crystal	system	functional	remark	²⁹Si isotropic hyperfine coupling constant [MHz]	²⁹Si dipolar hyperfine coupling T (A∥ = a<sub>iso</sub> + 2T) [MHz]
Si	Sc in an interstitial position, charge +1, spin 1, about C3v symmetry, nucleus: Si with 4 Si at 2.34 to 2.45 Å and 1 Sc at 2.82 Å, 2.82 Å from the atom with the most spin, mean of 3 alike	r2SCAN on HSE06 geometries	the ground state is unsure; the isotropic part lacks core polarization	-4.49	-4.85